Computed values

Within r2SCAN on HSE06 geometries, the vacancy-La pair (Va_{O}–La_{Zr}) in zircon-type ZrSiO₄ (charge 0, spin 1/2, about Cs symmetry, nucleus: Zr with 8 O at 2.10 to 2.28 Å, 3.64 Å from the atom with the most spin) (remark: this charge is never the stable one) is found to have a ⁹¹Zr quadrupole coupling constant C_Q of 24.3 MHz and a Voronoi spin population of the atom of 0.011 electrons.
The Nb-F pair (Nb_{Zr}–F_{O}) in monoclinic ZrO₂ (charge +1, spin 1/2, on the O site with 3 Zr at a mean 2.09 Å, about C1 symmetry, nucleus: Zr with 7 O at 2.05 to 2.26 Å, 3.4 Å from the atom with the most spin) was studied in HSE06 (remark: not checked against measurements), where its ⁹¹Zr quadrupole coupling constant C_Q equals -26.3 MHz and its η_Q equals 0.21.
Sc on Hf's site next to Sc on Hf's site in HfZrO4 (Pc) (polar orthorhombic phase, Hf and Zr in alternate (001) planes, charge -1, spin 1/2, about C1 symmetry, nucleus: Zr with 7 O at 2.04 to 2.25 Å, 2.25 Å from the atom with the most spin) was studied in r2SCAN on HSE06 geometries (remark: this charge is never the stable one), where its ⁹¹Zr quadrupole coupling constant C_Q equals -30.2 MHz and its Voronoi spin population of the atom equals -0.011 electrons.
Within HSE06, the Zr-Si pair (Zr_{Al}–Si_{Al}) in 2H-AlN (charge 0, spin 1, about C1 symmetry, nucleus: Zr with 5 N at 2.12 to 2.67 Å, part of the defect and with the most spin) (remark: not checked against measurements) is found to have a ⁹¹Zr quadrupole coupling constant C_Q of 15.7 MHz and a η_Q of 0.76.
Within HSE06, the Zr-Ba pair (Zr_{Hf}–Ba_{Hf}) in m-HfO₂ (charge -1, spin 1/2, about C1 symmetry, nucleus: Zr with 7 O at 1.93 to 2.28 Å, part of the defect, 4.68 Å from the atom with the most spin) (remark: this charge is never the stable one) is found to have a ⁹¹Zr quadrupole coupling constant C_Q of 40.4 MHz, a η_Q of 0.52 and a Voronoi spin population of the atom of 0.000 electrons.
Within PBEsol on HSE06 geometries, S on O's site next to Zr on Si's site in alpha-quartz SiO2 (P3221) (charge +1, spin 1/2, about C1 symmetry, nucleus: Zr with 5 O at 1.90 to 2.57 Å and 1 S at 2.75 Å, part of the defect, 2.75 Å from the atom with the most spin) is found to have a ⁹¹Zr quadrupole coupling constant C_Q of -79.2 MHz and a Voronoi spin population of the atom of -0.010 electrons.
The Zr-Zn pair (Zr_{Al}–Zn_{Al}) in α-Al₂O₃ (charge +1, spin 1/2, about C1 symmetry, nucleus: Zr with 6 O at 1.96 to 2.19 Å, part of the defect, 4.28 Å from the atom with the most spin) was studied in DD-PBE0 on HSE06 geometries, where its ⁹¹Zr quadrupole coupling constant C_Q equals -32.9 MHz and its Voronoi spin population of the atom equals -0.001 electrons.
Within HSE06, the O-Zr pair (Oᵢ–Zr_{La}) in A-type La₂O₃ (charge +2, spin 1/2, about C1 symmetry, nucleus: Zr with 6 O at 2.05 to 2.33 Å, part of the defect, 2.33 Å from the atom with the most spin) is found to have a ⁹¹Zr quadrupole coupling constant C_Q of -55.8 MHz, a η_Q of 0.35, a Voronoi spin population of the atom of -0.010 electrons, a PAW-sphere s spin population of the atom of -0.002 electrons and a d contribution to the site's PAW-sphere spin magnetisation of -0.006 electrons.
Within r2SCAN on HSE06 geometries, the vacancy-Zr pair (Va_{O}–Zr_{Y}) in bixbyite Y₂O₃ (charge 0, spin 1/2, on the Y site with 6 O at a mean 2.28 Å, about C1 symmetry, nucleus: Zr with 5 O at 2.08 to 2.32 Å, part of the defect and with the most spin) is found to have a ⁹¹Zr quadrupole coupling constant C_Q of -62.1 MHz and a Voronoi spin population of the atom of 0.154 electrons.